With LAK on r2SCAN geometries, we obtain for a Zn atom (bonded to 4 O; 3.83 Å from the defect) at an O vacancy (charge +2; the missing O was bonded to 2 In and 1 Ga; nearest metals Ga at 2.4 Å, In at 2.5 Å, In at 2.5 Å, Ga at 3.0 Å and Zn at 3.1 Å) in amorphous InGaZnO4 (remark: such values missed their lab check; a learned potential made the glass) a C_Q(⁶⁷Zn) of 29.2 MHz.